PBE predicts that IrLi2O6Os in R-3 (-3% equibiaxial strain in (0001)) has a density of electronic states g(E) within roughly 0.2 eV on either side of the Fermi level of 0.444 states/eV per atom, an energy relative to the unstrained structure of 13.38 meV/atom and a mean in-plane stress (negative in compression) of -6.902 GPa.